First-principles data

Calculations on tetraisopropoxohafnium adsorbed on a full inhibitor layer of (dimethylamino)trimethylsilane (bound by SiMe3(NMe2) → SiC5H14N* + ½ H2; 1.9 per nm²) on bare (0001) face of ruthenium (cell footprint 1.57 nm²) with rev-vdW-DF2//r²SCAN+rVV10 (remark: not checked against measurements) yield a molecular adsorption energy (negative if bound) of -0.20 eV.
With optB88-vdW//r²SCAN+rVV10, we obtain for H2O adsorbed on a full inhibitor layer of CF3COOH (bound by CF3COOH + NH2* → C2O2F3* + NH3; 3.4 per nm²) on NH2/NH-terminated amorphous Si3N4 (4.3 NH2/nm², 4.3 NH/nm²) (cell footprint 1.16 nm²) (remark: r2SCAN+rVV10 missed its lab check on layers' densities and losses; one patch of a glass that a learned potential made; the slab has a lower form) a molecular adsorption energy (negative if bound) of -0.64 eV.